DFT results

We ran transition-state theory on HSE06-D3(BJ)//r2SCAN+rVV10 on tricarbonyl(trimethylenemethane)ruthenium adsorbed on amorphous SiO2 slab bearing 4.1 surface Si-CH3 groups per nm² (supercell area 1.45 nm², p_gas = 10 Pa) (remark: not checked against measurements; one patch of a glass that a learned potential made; the slab may have a lower form) and found that its log10 of the fractional coverage of physisorbed or chemisorbed intact molecules in equilibrium with the gas at 250 °C, not counting reactions is -7.7.
We ran HSE06 on an N atom (bonded to 2 Al at 1.91 Å and 2 Ga at 1.96 to 1.97 Å; 6.1 Å into the Al0.5Ga0.5N from the interface at the Ga face (0001) of GaN) in a stack of coherent epitaxial film of Al0.5Ga0.5N on the (0001) surface of GaN (remark: one small model of the interface; the alloy is an ordered stand-in) and found that its ground-state intrinsic atomic orbital charge q_IAO of N is -0.96 e.
We ran HSE06 ΔSCF on an In atom (bonded to 5 O at 2.06 to 2.27 Å; 3.3 Å from the defect's centre; 6.6 Å into the amorphous In3GaZn2O8 from the interface) at an O vacancy with added 2 H (charge +2; 6.0 Å into the amorphous In3GaZn2O8 from the interface) in a stack of amorphous In3GaZn2O8 capped with amorphous Al2O3 (remark: atoms' shifts narrowly missed their lab check; one small model of the interface; includes a wider rearrangement of the stack; the passivant doesn't stay bonded at the defect) and found that its In 3d binding energy shift relative to the average inside the defect-free amorphous In3GaZn2O8 is 0.89 eV.
We ran optB88-vdW on rev-vdW-DF2 geometries on an ordered monolayer of the thiol C8H18S (R-SH → RS* + ½ H2, R = octyl) on bare W(110) substrate (molecular coverage 3.54 nm⁻², 1 per periodic cell) (remark: not checked against measurements; noisy by about 0.05 eV) and found that its φ (uncoated substrate) is 5.06 eV.
We ran TASK on a vacant Si site near the boundary between SiO2 and a Si(110) substrate (1.0 Å into the Si from interface 1, at a site bonded to 1 O + 3 Si) (remark: one site in one model; one charge is only metastable; includes a wider rearrangement of the stack; not converged with the cell's size; the same calculation in HSE06 missed its lab check) and found that its E_t − E_v (+2/+1), Si is -0.27 eV.
When an In-on-Ta substitution (InTa) in LiNbO3-type lithium metatantalate is calculated with HSE06, the nearest-neighbour distance d_NN of In (neighbour: O), charge +4 is 1.99 angstrom, the In dopant offset from the lattice site at q = +4 is 0.50 angstrom, the nearest-neighbour distance d_NN of In (neighbour: O), charge +3 is 2.01 angstrom, the In dopant offset from the lattice site at q = +3 is 0.39 angstrom, the nearest-neighbour distance d_NN of In (neighbour: O), charge +2 is 2.01 angstrom and the In dopant offset from the lattice site at q = +2 is 0.15 angstrom.
When electron-impact cracking of SeH(NCO) gas to SeH⁺ + NCO + 2e⁻ is calculated with B2GP-PLYP-D3(BJ)//ωB97X-D3(BJ) (remark: not checked against measurements), the thermodynamic threshold energy at 0 K is 12.26 eV.
When interstitial O in non-crystalline In-Ga oxide of metal ratio In:Ga = 2:1 (site with a peroxide configuration at q = 0, O–Ga and O–In bonds of 1.88 and 2.39 Å on one O and 1.90 and 2.23 Å on the other, respectively) is calculated with r2SCAN (remark: a learned potential made the glass; not checked against measurements, and a related check on crystals missed; the RPA puts such levels lower in energy; one site in one model), the transition level (0/-2) below E_c is 0.61 eV.
When MoF6 adsorbed on a full inhibitor layer of butanal (bound by butanal → C4H7O* + ½ H2; 5.6 per nm²) on pristine TiN(100) (1.78 nm² supercell) is calculated with transition-state theory on r2SCAN+rVV10 (remark: not checked against measurements; it binds more strongly between the inhibitors; the adsorbed precursor is ionized, so this holds only at about one per cell; with estimated vibrations), the Arrhenius desorption activation energy of the intact molecule at 400 °C is 1.18 eV, the log10 of the pre-exponential factor for molecular desorption in s⁻¹ at 400 °C is 15.3, the log10 of the rate constant for non-dissociative desorption in s⁻¹ at 250 °C is 3.9, the log10 of the rate constant for non-dissociative desorption in s⁻¹ at 400 °C is 6.5 and the log10 of the rate constant for non-dissociative desorption in s⁻¹ at 550 °C is 8.1.
When the gas-phase ion-pair formation e⁻ + BMe2(PH3) → BMe(PH3)⁺ (rearranged) + CH3⁻ + e⁻ is calculated with r2SCAN-D4//ωB97X-D3(BJ) (remark: not checked against measurements; a structure keeps a stray imaginary mode), the thermodynamic threshold energy at 0 K is 9.72 eV.
We ran rev-vdW-DF2 on the reaction Mo((CH3)3CN)2(N(CH3)2)2* → Mo((CH3)3CN)2(CH3NCH2)(N(CH3)2)* + H* on Si-terminated hexagonal MoSi2(10-11) (remark: this method missed its lab check; further bonds break past the saddle) and found that its energy barrier for the surface reaction from the adsorbed initial state is 1.11 eV and its E_TS relative to the gas-phase reactant is -1.24 eV.
When the reaction Cu(CF3C(O)CC(CF3)O)(vtms)* → Cu(vtms)* + CF3C(O)CC(CF3)O* on Cu(111) (vtms: vinyltrimethylsilane, SiC5H12) is calculated with RPBE//rev-vdW-DF2 (remark: no saddle was found on the path), the peak energy of the proposed reaction pathway with respect to the adsorbed reactant is 0.02 eV.
When intact adsorbed SiHCl3 on 0.25 ML O(fcc)/Ir(111)-(2×2) (adsorbed at an areal density of 0.98/nm²) is calculated with r2SCAN on r2SCAN+rVV10 geometries (remark: partly dissociated, with a bond stretched by over 18%; at best metastable, as a reacted form is lower), the WF after adsorption is 5.88 eV.
We ran RPBE on rescaled PBEsol geometries on a freestanding 1.8-nm-thick (110)-oriented thin film of platinum in Fm-3m, no. 225 (13-layer slab) (remark: not checked against measurements) and found that its per-atom excess energy E_exc vs. bulk (0 K) is 0.175 eV per atom and its effective surface energy γ_eff at 0 K (excess energy per nominal area) is 1.62 J m⁻².
We ran r2SCAN + Kubo-Greenwood on PBEsol geometries on a random distribution of Cl on the N sublattice of ditungsten nitride in I41/amd, no. 141 (concentration 36% on the nitrogen sublattice, 12.0 per 100 sites overall, frozen ions, orientationally averaged) (remark: not checked against measurements; the lattice partly rebuilt itself on relaxing; a cell changed shape, which a film might not allow; not fully relaxed) and found that its electrical resistivity in the T → 0 limit is 202 μΩ·cm and its specific residual resistivity of the defects ρ_0/c is 17 μΩ cm per % of sites.
When an O atom (bonded to 3 In and 1 Ga at 1.94 to 2.55 Å) in a-InGaZnO (In:Ga:Zn = 4:1:1) (pristine, quenched model 4) is calculated with r2SCAN (remark: such values missed their lab check; a learned potential made the glass), the ¹⁷O C_Q is 3.04 MHz and the asymmetry parameter η of the electric field gradient tensor is 0.70.